- reduced-density amorphous InGaZnO₄ (ρ = 5.53 g cm⁻³), Ga atom (bonded to 4 O; 2.89 Å from the defect) at interstitial H (charge -1; as H on metal; nearest metals Ga at 1.7 Å, Ga at 2.0 Å, Zn at 2.9 Å, Ga at 2.9 Å and Ga at 3.4 Å): LAK on r2SCAN geometries (remark: such values missed their lab check; a learned potential made the glass; usually not the lowest form at this charge; includes a lasting rearrangement of the glass) ⁷¹Ga quadrupole coupling C_Q (eQV_zz/h) -9.3 MHz